Relaxed structures from a DFT study of a Si vacancy near the interface of SiO2 on 4H-SiC(1-100)

They can include metastable forms and reference structures, such as a clean host or a free molecule. Learned potentials proposed many of the starting structures, and made any amorphous part.

A periodic cell (C80H4O69Si111, charge +1, net moment 1 μB), relaxed in r2SCAN:
264
Lattice="12.3112 0 0 0 10.0772 0 -0.1149 0.7693 25.09" pbc="T T T"
Si 7.646 5.16 0.187
Si 4.554 5.269 0.168
C 7.787 7.064 0.22
C 1.512 7.174 0.243
C 4.635 7.183 0.16
H 3.055 10.02 0.177
Si 10.771 5.135 0.35
Si 1.502 5.283 0.31
C 10.764 7.027 0.38
Si 6.121 2.686 1.139
Si 3.05 2.774 1.113
C 9.176 4.534 1.136
C 6.1 4.57 1.058
Si 3.083 7.753 1.123
Si 6.192 7.766 1.061
Si 0.004 2.643 1.16
Si 9.206 2.69 1.232
C 0.011 4.528 1.177
C 3.059 4.667 1.181
Si 9.24 7.752 1.213
Si 12.304 7.752 1.184
C 3.065 9.621 1.201
C 6.192 9.649 1.165
C 9.215 9.646 1.19
C 12.254 9.63 1.199
Si 1.519 0.186 2.038
Si 4.616 0.197 2.018
C 1.55 2.076 2.031
C 4.573 2.094 2.003
Si 7.687 0.183 2.095
Si 10.744 0.178 2.1
C 7.656 2.08 2.078
C 10.765 2.072 2.083
Si -0.006 5.189 2.946
Si 3.074 5.239 2.938
Si 6.138 5.211 2.876
Si 9.204 5.203 2.921
C 3.084 7.128 2.917
C 6.186 7.111 2.871
C -0.001 7.092 2.954
C 9.241 7.1 2.976
Si 1.537 2.69 3.81
Si 4.594 2.702 3.791
Si 7.671 2.703 3.834
Si 10.759 2.693 3.84
C 1.536 4.58 3.833
C 4.61 4.592 3.804
C 7.669 4.592 3.815
C 10.752 4.583 3.826
Si 1.544 7.739 3.806
Si 4.636 7.746 3.778
Si 7.701 7.731 3.839
C 1.52 9.623 3.827
C 4.618 9.634 3.804
Si 10.781 7.727 3.853
C 7.691 9.619 3.858
C 10.754 9.611 3.868
Si -0.015 0.161 4.723
Si 3.071 0.176 4.691
Si 6.143 0.184 4.709
Si 9.219 0.181 4.744
C -0.01 2.062 4.719
C 3.066 2.069 4.696
C 6.131 2.077 4.695
C 9.219 2.08 4.733
Si 1.544 5.201 5.594
Si 4.617 5.219 5.575
Si 7.684 5.224 5.599
Si 10.75 5.212 5.598
C 1.562 7.095 5.596
C 4.637 7.117 5.567
C 7.72 7.116 5.641
C 10.789 7.102 5.668
Si -0.023 2.671 6.488
Si 3.063 2.691 6.461
Si 6.137 2.704 6.459
Si 9.221 2.701 6.509
C -0.017 4.584 6.479
C 3.076 4.581 6.486
C 6.139 4.59 6.47
C 9.228 4.61 6.51
Si 0.046 7.715 6.47
Si 3.105 7.736 6.461
Si 6.162 7.746 6.481
C -0.019 9.587 6.529
C 3.062 9.62 6.474
C 6.143 9.632 6.484
C 9.217 9.634 6.514
Si 9.256 7.763 6.564
C 1.512 2.062 7.349
C 4.6 2.073 7.329
C 10.764 2.047 7.415
C 7.672 2.086 7.362
Si 1.522 10.249 7.363
Si 10.739 10.198 7.435
Si 4.6 10.258 7.353
Si 7.671 10.271 7.383
Si -0.005 5.179 8.243
Si 6.136 5.229 8.236
C 3.083 7.099 8.242
C 6.157 7.121 8.25
Si 3.082 5.205 8.266
Si 9.241 5.29 8.29
C 9.325 7.228 8.415
Si 1.478 2.668 9.114
Si 4.593 2.703 9.079
Si 7.665 2.728 9.125
C 1.504 4.583 9.133
C 7.676 4.623 9.1
Si 1.548 7.719 9.095
Si 4.632 7.737 9.147
C 1.465 9.593 9.127
C 4.582 9.618 9.121
Si 10.757 2.713 9.176
C 4.616 4.593 9.169
C 10.762 4.645 9.179
Si 7.667 7.779 9.186
C 10.676 9.454 9.213
C 7.654 9.656 9.158
C 10.338 7.919 9.402
C 3.039 2.04 9.906
C 6.106 2.087 9.966
C 9.201 2.1 10.019
Si 3.041 10.215 10.003
Si 6.108 10.282 10.007
C -0.036 2.061 10.084
Si 12.235 10.209 10.076
Si 9.183 10.28 10.065
C 10.632 7.258 10.795
Si 1.458 5.23 10.902
Si 7.623 5.257 10.851
C 1.456 7.121 10.86
C 4.636 7.122 10.927
Si 4.63 5.228 10.985
Si 10.692 5.32 10.957
C 7.638 7.153 10.952
Si 3.011 2.704 11.607
Si 6.047 2.694 11.723
C 3.005 4.598 11.731
Si 3.07 7.713 11.741
Si 12.201 7.788 11.71
Si 9.197 2.712 11.796
C 9.111 4.595 11.757
C 3.038 9.577 11.779
C 6.107 9.694 11.773
Si -0.047 2.755 11.905
C 6.188 4.566 11.861
C 12.225 4.662 11.878
Si 6.138 7.82 11.851
Si 9.125 7.852 11.874
C -0.049 9.632 11.875
C 9.184 9.722 11.851
C 1.579 2.061 12.636
C 4.485 2.107 12.591
C 7.587 2.141 12.635
C 10.715 2.101 12.714
Si 1.536 10.227 12.687
Si 4.556 10.291 12.657
Si 7.617 10.352 12.693
Si 10.732 10.304 12.799
O 8.692 4.968 13.135
O 3.202 6.95 13.194
O 12.07 7.085 13.187
Si 2.933 5.355 13.438
Si 7.148 4.473 13.527
O 6.346 7.514 13.475
O 8.94 7.582 13.505
Si 0.003 5.513 13.571
H 10.665 2.497 13.739
O 2.08 2.553 13.931
O 7.3 2.861 13.887
Si 3.725 2.8 14.125
H 4.575 9.827 14.058
O 1.491 5.301 14.151
O 1.709 9.722 14.212
O 7.576 9.736 14.202
O 3.948 4.433 14.316
Si 7.626 8.105 14.352
O 10.805 9.838 14.363
O 11.333 5.085 14.774
O 6.635 5.148 14.863
O 4.165 2.094 15.479
O 2.786 7.742 15.728
Si 1.748 8.997 15.661
O 7.633 7.818 15.939
O 0.22 8.505 15.928
Si 11.177 9.409 15.891
Si 11.312 4.679 16.348
O 11.01 3.089 16.437
Si 6.099 5.173 16.389
O 5.066 6.421 16.454
O 9.943 8.674 16.595
O 2.259 10.095 16.749
O 11.526 0.61 16.794
Si 3.978 7.537 16.829
Si 4.178 2.852 16.915
O 5.476 3.786 16.939
O 2.945 3.886 17.076
O 0.435 4.939 17.099
O 10.105 5.45 17.074
O 4.61 9.04 17.083
Si 8.498 8.353 17.248
O 7.408 5.273 17.279
Si 11.697 2.035 17.46
O 0.935 2.437 17.692
Si 3.57 10.157 17.72
Si 1.519 3.946 17.817
O 4.148 1.584 17.925
Si 8.792 5.533 18.019
O 7.772 9.643 17.964
O 3.245 7.114 18.216
O 8.674 7.144 18.349
O 11.038 2.144 18.924
O 8.895 4.366 19.157
O 3.18 9.6 19.192
O 1.793 4.356 19.353
Si 8.022 10.207 19.502
Si 3.334 8.02 19.561
O 9.595 9.788 19.619
O 7.896 1.788 19.786
O 4.819 7.78 20.147
Si 8.569 3.247 20.322
O 11.697 8.156 20.352
Si 11.291 2.161 20.526
O 2.091 7.606 20.48
O 7.02 9.316 20.474
Si 10.679 9.377 20.743
Si 1.21 4.343 20.861
O 0.215 3.078 21.007
O 11.547 10.719 21.042
O 9.918 2.791 21.1
O 0.391 5.735 21.069
Si 0.614 7.342 21.074
Si 6.119 8.064 21.061
O 6.946 6.673 21.233
O 7.795 4.176 21.445
O 2.45 4.148 21.928
O 9.687 8.986 21.954
Si 7.812 5.647 22.159
O 9.251 6.43 22.358
O 5.512 8.331 22.533
O 0.624 7.894 22.583
Si 9.39 7.896 23.073
O 2.955 8.95 23.123
Si 2.76 4.501 23.475
Si 1.422 8.783 23.645
Si 4.495 8.919 23.614
O 7.324 5.471 23.715
O 0.793 10.3 23.695
O 4.981 10.486 23.748
O 4.112 5.41 23.751
O 7.666 0.891 23.864
O 10.513 0.86 23.896
O 1.475 5.413 23.904
O 8.021 8.248 23.925
H 10.711 5.485 24.031
O 10.668 8.124 24.056
Si 12.001 1.03 24.565
Si 6.191 1.11 24.555
Si 9.089 1.197 24.603
O 2.875 3.254 24.559
O -0.078 2.649 24.773
O 5.983 2.72 24.752
O 9.101 2.819 24.823

A periodic cell (C80H4O69Si111, charge +1, net moment 1 μB), relaxed in r2SCAN:
264
Lattice="12.3112 0 0 0 10.0772 0 -0.1149 0.7693 25.09" pbc="T T T"
C 4.623 7.193 0.144
Si 7.629 5.157 0.171
Si 4.538 5.277 0.161
C 7.787 7.065 0.174
C 1.5 7.186 0.229
H 3.051 10.035 0.165
Si 10.754 5.132 0.333
Si 1.491 5.294 0.301
C 10.75 7.028 0.346
C 6.085 4.579 1.047
Si -0.006 2.654 1.149
Si 6.105 2.693 1.131
Si 3.038 2.787 1.112
C 9.161 4.542 1.121
Si 3.068 7.769 1.123
Si 6.169 7.782 1.057
Si 9.192 2.697 1.219
C -0.002 4.542 1.165
C 3.046 4.68 1.178
Si 9.222 7.779 1.203
Si 12.296 7.773 1.177
C 3.056 9.636 1.189
C 12.244 9.646 1.182
C 6.181 9.659 1.151
C 9.204 9.66 1.169
Si 1.51 0.202 2.032
Si 4.602 0.209 2.019
C 1.539 2.094 2.023
C 4.562 2.106 2.001
Si 7.673 0.197 2.085
Si 10.735 0.195 2.089
C 7.642 2.09 2.063
C 10.753 2.087 2.065
C 6.158 7.12 2.845
Si 6.118 5.219 2.869
Si 9.187 5.213 2.907
Si 12.291 5.205 2.939
Si 3.055 5.254 2.94
C 3.068 7.143 2.908
C 9.214 7.112 2.934
C 12.292 7.106 2.929
Si 1.523 2.712 3.809
Si 4.58 2.714 3.796
Si 7.659 2.709 3.826
Si 10.749 2.709 3.829
C 1.52 4.601 3.834
C 4.594 4.605 3.803
C 7.653 4.598 3.796
C 10.735 4.597 3.809
Si 7.667 7.744 3.805
Si 10.757 7.74 3.829
Si 1.526 7.755 3.808
Si 4.611 7.758 3.783
C 1.511 9.641 3.811
C 4.606 9.645 3.801
C 7.677 9.629 3.84
C 10.744 9.626 3.844
Si -0.021 0.193 4.712
Si 3.056 0.19 4.697
Si 6.132 0.192 4.71
Si 9.211 0.189 4.728
C -0.021 2.087 4.703
C 3.052 2.086 4.698
C 6.121 2.085 4.692
C 9.208 2.083 4.712
Si 1.511 5.23 5.611
Si 4.596 5.231 5.583
Si 7.666 5.228 5.584
Si 10.742 5.224 5.593
C 1.528 7.125 5.582
C 4.608 7.128 5.571
C 7.669 7.122 5.572
C 10.751 7.118 5.597
Si -0.028 2.707 6.48
Si 3.048 2.709 6.473
Si 6.13 2.707 6.464
Si 9.212 2.704 6.489
C 3.057 4.601 6.494
C 6.128 4.596 6.468
C 9.211 4.588 6.478
C 12.273 4.591 6.491
Si 3.065 7.746 6.482
Si 6.142 7.748 6.48
Si -0.026 7.761 6.471
Si 9.217 7.76 6.473
C -0.023 9.64 6.486
C 3.053 9.635 6.478
C 6.14 9.635 6.484
C 9.218 9.639 6.497
C 4.593 2.081 7.333
C 1.502 2.082 7.361
C 7.67 2.08 7.36
C 10.756 2.098 7.397
Si 1.512 10.266 7.378
Si 4.594 10.263 7.361
Si 7.678 10.265 7.381
Si 10.756 10.262 7.382
Si 6.129 5.225 8.241
C 0.154 7.063 8.165
C 9.04 7.063 8.168
Si 3.057 5.226 8.285
Si 9.208 5.221 8.263
Si 12.271 5.223 8.279
C 3.079 7.121 8.27
C 6.148 7.118 8.253
Si 1.496 2.698 9.135
Si 4.597 2.708 9.089
Si 7.665 2.703 9.134
C 7.658 4.586 9.112
C 4.601 9.619 9.129
Si 10.757 2.713 9.197
C 1.496 4.583 9.159
C 4.612 4.595 9.173
C 10.732 4.633 9.224
Si 4.627 7.738 9.157
Si 1.529 7.762 9.171
Si 7.678 7.763 9.193
C 1.513 9.639 9.162
C 7.68 9.638 9.16
C 10.765 9.814 9.185
C 3.059 2.048 9.926
C 6.112 2.071 9.972
C 9.199 2.079 10.039
Si 3.068 10.231 10.023
Si 6.127 10.267 10.011
C -0.005 2.108 10.124
Si 0.001 10.267 10.109
Si 9.204 10.251 10.084
Si 1.482 5.235 10.927
Si 7.648 5.232 10.859
C 1.517 7.127 10.935
C 4.661 7.115 10.939
Si 4.647 5.221 10.991
Si 10.713 5.242 11.049
C 7.678 7.131 10.969
C 10.691 7.07 11.301
Si 3.038 2.702 11.625
Si 6.064 2.679 11.726
Si 9.21 2.671 11.815
C 9.111 4.539 11.792
C 3.034 4.588 11.755
Si 3.106 7.696 11.79
Si -0.006 7.776 11.84
C 3.073 9.568 11.806
C 6.134 9.677 11.776
Si -0.01 2.753 11.95
C 6.207 4.55 11.871
C -0.037 4.643 11.948
Si 6.158 7.803 11.855
C -0.014 9.632 11.896
C 9.209 9.686 11.876
Si 9.138 7.81 11.969
C 4.517 2.088 12.601
C 1.619 2.045 12.671
C 7.597 2.113 12.657
C 10.736 2.08 12.735
Si 1.57 10.219 12.712
Si 4.588 10.276 12.67
Si 7.634 10.327 12.709
Si 10.76 10.284 12.813
O 8.701 4.945 13.156
O 3.271 6.921 13.242
O 0.02 7.118 13.352
Si 7.154 4.458 13.541
Si 2.994 5.327 13.47
O 6.322 7.507 13.489
Si 0.099 5.509 13.641
O 8.898 7.572 13.592
H 10.667 2.47 13.761
O 7.316 2.841 13.897
O 2.131 2.511 13.966
Si 3.775 2.769 14.143
H 4.616 9.821 14.074
O 1.574 5.211 14.22
O 1.712 9.704 14.237
O 7.552 9.735 14.227
O 4.021 4.396 14.329
Si 7.576 8.105 14.395
O 10.816 9.812 14.377
O 11.374 5.107 14.809
O 6.653 5.131 14.883
O 4.214 2.066 15.501
Si 1.74 8.989 15.687
O 2.769 7.728 15.759
Si 11.161 9.402 15.915
O 7.573 7.825 15.983
O 0.213 8.518 15.988
Si 11.321 4.691 16.375
Si 6.101 5.161 16.404
O 11.004 3.103 16.451
O 5.054 6.399 16.462
O 9.914 8.663 16.597
O 11.473 0.614 16.818
Si 3.97 7.518 16.845
O 2.265 10.094 16.764
Si 4.195 2.832 16.932
O 5.485 3.778 16.971
O 2.948 3.852 17.082
O 0.441 4.933 17.134
O 10.112 5.464 17.098
O 4.607 9.019 17.103
O 7.409 5.274 17.297
Si 8.474 8.354 17.265
Si 11.679 2.04 17.47
O 0.923 2.42 17.7
Si 3.574 10.145 17.733
Si 1.524 3.923 17.825
O 4.161 1.567 17.949
Si 8.792 5.541 18.033
O 7.754 9.649 17.975
O 3.243 7.094 18.236
O 8.663 7.149 18.371
O 11.024 2.167 18.937
O 8.899 4.372 19.172
O 3.174 9.59 19.205
O 1.801 4.329 19.364
Si 8.016 10.213 19.504
Si 3.33 8.012 19.57
O 9.593 9.798 19.61
O 7.889 1.791 19.788
O 4.817 7.779 20.155
Si 8.564 3.245 20.323
O 11.698 8.157 20.338
Si 11.282 2.167 20.536
O 2.092 7.602 20.5
O 7.023 9.32 20.486
Si 10.682 9.38 20.723
Si 1.206 4.338 20.863
O 0.202 3.082 21.027
O 11.545 10.72 21.037
O 9.904 2.784 21.118
O 0.387 5.734 21.064
Si 0.608 7.34 21.07
Si 6.117 8.069 21.061
O 6.942 6.675 21.228
O 7.775 4.167 21.442
O 2.445 4.147 21.929
O 9.686 8.98 21.932
Si 7.795 5.637 22.146
O 9.241 6.416 22.344
O 5.515 8.335 22.537
O 0.596 7.9 22.581
Si 9.374 7.886 23.035
O 2.944 8.952 23.104
Si 2.751 4.507 23.473
Si 1.412 8.793 23.63
Si 4.483 8.928 23.6
O 4.102 5.42 23.744
O 7.308 5.47 23.701
O 0.782 10.31 23.679
O 4.966 10.496 23.733
O 7.652 0.898 23.849
O 10.503 0.873 23.88
O 1.467 5.423 23.895
O 8.012 8.25 23.904
H 10.7 5.489 24.012
O 10.628 8.142 24.051
Si 11.993 1.045 24.549
Si 6.175 1.121 24.541
Si 9.077 1.212 24.583
O 2.867 3.264 24.557
O 5.967 2.73 24.741
O -0.086 2.664 24.758
O 9.084 2.832 24.806

A periodic cell (C80H4O69Si111, charge -1, net moment 1 μB), relaxed in r2SCAN:
264
Lattice="12.3112 0 0 0 10.0772 0 -0.1149 0.7693 25.09" pbc="T T T"
C 4.615 7.191 0.147
Si 7.633 5.166 0.188
Si 4.539 5.277 0.171
C 7.769 7.071 0.2
C 1.5 7.182 0.233
H 3.049 10.032 0.171
Si 10.758 5.143 0.348
Si 1.488 5.291 0.311
C 10.751 7.035 0.367
C 6.084 4.575 1.049
Si 6.106 2.691 1.138
Si 3.037 2.781 1.121
C 9.162 4.54 1.124
Si 3.067 7.762 1.127
Si 6.171 7.772 1.053
Si 12.304 2.65 1.157
Si 9.193 2.696 1.225
C -0.002 4.535 1.169
C 3.045 4.675 1.179
Si 9.222 7.758 1.195
Si 12.29 7.759 1.181
C 3.054 9.63 1.194
C 12.243 9.638 1.188
C 6.176 9.655 1.157
C 9.201 9.653 1.175
Si 1.509 0.194 2.04
Si 4.602 0.203 2.025
C 1.538 2.087 2.025
C 4.561 2.101 2.003
Si 7.673 0.189 2.091
Si 10.732 0.185 2.096
C 7.642 2.086 2.065
C 10.752 2.08 2.067
C 6.156 7.116 2.845
Si 3.055 5.249 2.947
Si 6.119 5.216 2.878
Si 9.188 5.21 2.917
Si 12.291 5.199 2.948
C 3.067 7.137 2.907
C 9.214 7.107 2.94
C 12.295 7.101 2.934
Si 1.521 2.705 3.816
Si 4.579 2.709 3.803
Si 7.66 2.704 3.832
Si 10.749 2.701 3.835
C 1.521 4.594 3.835
C 4.594 4.599 3.804
C 7.652 4.592 3.8
C 10.735 4.589 3.811
Si 1.527 7.746 3.812
Si 7.67 7.734 3.809
Si 10.754 7.729 3.833
Si 4.613 7.75 3.786
C 1.509 9.634 3.814
C 4.604 9.64 3.804
C 7.676 9.623 3.843
C 10.743 9.618 3.848
Si 3.054 0.182 4.703
Si 6.133 0.184 4.716
Si 9.211 0.179 4.738
Si 12.287 0.183 4.721
C -0.021 2.077 4.703
C 3.051 2.079 4.699
C 6.12 2.079 4.693
C 9.207 2.075 4.713
Si 1.509 5.225 5.617
Si 4.596 5.226 5.59
Si 7.67 5.226 5.593
Si 10.742 5.219 5.601
C 1.528 7.12 5.58
C 4.608 7.123 5.571
C 7.671 7.118 5.575
C 10.751 7.111 5.596
Si 3.045 2.703 6.479
Si 6.132 2.702 6.469
Si 9.217 2.701 6.496
Si 12.278 2.7 6.484
C 3.057 4.595 6.494
C 6.128 4.591 6.468
C 9.211 4.584 6.48
C 12.273 4.582 6.487
Si -0.026 7.749 6.475
Si 3.064 7.738 6.484
Si 6.146 7.74 6.484
Si 9.221 7.746 6.495
C -0.025 9.63 6.49
C 3.051 9.628 6.479
C 6.138 9.629 6.485
C 9.218 9.63 6.501
C 4.592 2.075 7.331
C 1.5 2.075 7.361
C 7.67 2.075 7.359
C 10.755 2.089 7.392
Si 10.755 10.249 7.409
Si 1.507 10.257 7.382
Si 4.594 10.256 7.362
Si 7.682 10.256 7.386
Si 6.132 5.225 8.245
C 0.152 7.044 8.156
C 9.072 7.058 8.187
Si 3.054 5.223 8.289
Si 9.218 5.228 8.274
Si 12.263 5.213 8.283
C 3.075 7.118 8.269
C 6.146 7.117 8.255
Si 1.49 2.694 9.139
Si 4.596 2.702 9.089
Si 7.669 2.703 9.136
C 7.658 4.583 9.107
C 4.598 9.614 9.129
Si 10.756 2.705 9.199
C 1.496 4.577 9.154
C 4.611 4.591 9.17
C 10.734 4.613 9.22
Si 4.626 7.73 9.151
Si 7.699 7.749 9.186
Si 1.516 7.751 9.166
C 1.506 9.631 9.162
C 7.683 9.631 9.159
C 10.765 9.792 9.189
C 3.057 2.042 9.92
C 6.11 2.065 9.966
C 9.192 2.078 10.037
Si 3.061 10.223 10.017
Si 6.132 10.259 10.004
C -0.001 2.106 10.126
Si 9.224 10.247 10.071
Si -0.024 10.26 10.1
Si 1.474 5.235 10.921
Si 7.649 5.234 10.853
C 1.508 7.125 10.928
C 4.651 7.11 10.937
Si 4.645 5.217 10.986
Si 10.705 5.29 11.039
C 7.666 7.128 10.967
C 10.682 7.097 11.225
Si 3.033 2.696 11.618
Si 6.066 2.674 11.719
C 3.031 4.582 11.749
Si 9.204 2.682 11.805
C 9.115 4.547 11.779
Si 3.091 7.688 11.781
Si -0.053 7.762 11.82
Si 6.157 7.797 11.844
C 3.067 9.562 11.804
C 6.131 9.672 11.771
Si -0.013 2.762 11.941
C 6.201 4.546 11.863
C -0.042 4.651 11.943
Si 9.172 7.801 11.924
C -0.022 9.63 11.896
C 9.206 9.69 11.87
C 4.515 2.083 12.593
C 7.596 2.114 12.645
C 1.613 2.043 12.661
C 10.733 2.087 12.726
Si 1.558 10.218 12.694
Si 4.585 10.27 12.656
Si 7.638 10.329 12.69
Si 10.754 10.289 12.793
O 8.694 4.949 13.154
O 3.263 6.912 13.239
O 0.076 7.135 13.354
Si 7.153 4.451 13.522
Si 2.987 5.317 13.458
O 6.316 7.512 13.488
Si 0.107 5.527 13.62
O 8.901 7.582 13.57
H 10.662 2.478 13.751
O 7.3 2.84 13.898
O 2.133 2.5 13.967
Si 3.774 2.763 14.125
H 4.613 9.821 14.064
O 1.573 5.192 14.222
O 1.71 9.723 14.235
O 7.549 9.744 14.218
O 4.016 4.391 14.329
Si 7.586 8.113 14.364
O 10.812 9.83 14.375
O 11.385 5.139 14.811
O 6.645 5.13 14.868
O 4.214 2.07 15.496
Si 1.738 9 15.669
O 2.77 7.739 15.753
Si 11.161 9.416 15.899
O 7.583 7.838 15.966
O 0.215 8.533 15.995
Si 11.332 4.712 16.364
Si 6.104 5.164 16.382
O 11.012 3.123 16.45
O 5.061 6.407 16.462
O 9.924 8.68 16.609
O 11.474 0.629 16.813
Si 3.974 7.527 16.829
O 2.266 10.098 16.761
Si 4.198 2.84 16.917
O 5.485 3.789 16.973
O 2.952 3.86 17.086
O 0.447 4.945 17.144
O 10.126 5.476 17.109
O 4.613 9.027 17.094
Si 8.473 8.363 17.246
O 7.416 5.274 17.276
Si 11.681 2.053 17.462
O 0.925 2.43 17.703
Si 3.579 10.154 17.72
Si 1.529 3.932 17.825
O 4.164 1.576 17.941
Si 8.792 5.55 18.021
O 7.757 9.657 17.975
O 3.249 7.104 18.224
O 8.654 7.158 18.358
O 11.026 2.174 18.931
O 8.89 4.381 19.166
O 3.186 9.599 19.197
O 1.813 4.331 19.367
Si 8.017 10.217 19.505
Si 3.339 8.02 19.558
O 9.593 9.806 19.617
O 7.889 1.799 19.791
O 4.825 7.782 20.14
Si 8.562 3.259 20.323
O 11.703 8.169 20.339
Si 11.282 2.175 20.53
O 2.096 7.609 20.481
O 7.02 9.327 20.485
Si 10.679 9.384 20.735
Si 1.212 4.345 20.865
O 11.543 0.653 21.034
O 0.204 3.09 21.019
O 9.907 2.799 21.109
O 0.393 5.742 21.052
Si 0.616 7.35 21.068
Si 6.115 8.072 21.066
O 6.939 6.679 21.232
O 7.779 4.182 21.443
O 2.445 4.152 21.935
O 9.684 8.981 21.936
Si 7.804 5.653 22.16
O 9.246 6.431 22.339
O 5.492 8.337 22.527
O 0.617 7.902 22.573
Si 9.381 7.896 23.062
O 2.939 8.966 23.108
Si 2.75 4.51 23.486
Si 1.41 8.792 23.645
Si 4.477 8.927 23.614
O 4.102 5.419 23.746
O 7.315 5.476 23.709
O 0.773 10.306 23.679
O 4.971 10.494 23.733
O 7.651 0.899 23.855
O 10.499 0.871 23.885
O 1.464 5.424 23.898
O 8.002 8.242 23.894
H 10.699 5.497 24.027
O 10.658 8.128 24.039
Si 11.988 1.038 24.564
Si 6.176 1.116 24.556
Si 9.075 1.205 24.601
O 2.865 3.261 24.559
O 5.964 2.726 24.744
O -0.087 2.657 24.761
O 9.084 2.828 24.81
